* Ta2VW3 (P4/mmm): r²SCAN+SOC volume 16.0 Å³ per atom
* GaTeSiAs (P3m1, No. 156): SevenNet-0+D3(BJ) (machine-learned potential) (remark: doubtful: it relaxed to a cell whose proportions differ from the given one's by over 8%; without LO-TO splitting) highest zone-center phonon 374 cm⁻¹
* hexagonal YSi₂, Bi_Si, substitution level 1/16: PET-OMat-S (machine-learned potential) substitution energy 1.95 eV
* NiCr₂TiO₆ (R3, No. 146), Ti_Cr× (site 1 of 2), 40-site supercell, all Δμ = 0 relative to the elemental phases: r2SCAN formation energy -1.91 eV
* InAl₃N₄ (P2₁, No. 4), Si_N (site 1 of 4), substitution level 1/16: r²SCAN+D3(BJ) net spin moment of the cell 1 μB, largest spin moment on one atom 0.280 μB
* V-phase Sc₂AlSi₂, (100) surface plane, 19.6 Å thick film: TM (remark: doubtful: it includes the strain energy of another functional's geometry) surface energy 1.79 J/m²
* beta-CuB₄O₇, Ge_B (site 2 of 2), substitution level 1/16: PBEsol net spin moment of the cell 3 μB, largest spin moment on one atom 0.542 μB
* ScZrN₂ (R-3m, No. 166), (11-20) surface plane, 9.6 Å thick film: r2SCAN work function 2.38 eV